First-principles data

[PET-MAD-S 1.6 (machine-learned potential)] SnPtSeS3, two-dimensional crystal: energy of mixing from SnPtS4 and SnPtSe4 as such sheets = 9.619 meV/atom